Simulation summary

[r2SCAN] Ti substituting for Al at the (112)[1-10] symmetric tilt grain boundary in θ-CuAl2, substituting for Al 1.1 Å from the boundary plane, one solute atom per 0.83 nm² (remark: not checked against measurements): solute binding energy relative to a substitutional site in bulk CuAl₂, negative if bound = -0.32 eV
[r2SCAN] Mn substituting for Cu at the coincidence interface of Al-terminated θ-CuAl2(001) with O-terminated α-quartz SiO2(0001), areal solute density 1/1.08 nm⁻², commensurate 3:5 surface cells, θ = 15°, ε(SiO₂) = 3.5%, -0.4% (remark: not checked against measurements; an idealized interface, with no sites tried inside the SiO2; the partner has distorted): solute binding energy at the most stable site relative to a substitutional site in bulk CuAl₂, negative if bound = -0.24 eV